Calculated properties

Calculations on Ca₃MgNi (space group C2/m, #12) with DFT (r2SCAN) yield a nearest-neighbour Ni–Ni distance of 2.29 Å, a distance between the nearest calcium and nickel atoms of 2.84 Å, a nearest-neighbour Mg–Mg distance of 3.36 Å and a distance between the nearest calcium and magnesium atoms of 3.44 Å.
Calculations on C₁₈H₂₄Br₄I₂S₈ (space group C2/m, #12) with r2SCAN+rVV10 yield a distance between the nearest carbon and hydrogen atoms of 1.09 Å, a nearest-neighbour C–C distance of 1.39 Å, a distance between the nearest carbon and sulfur atoms of 1.71 Å and a distance between the nearest iodine and bromine atoms of 2.71 Å.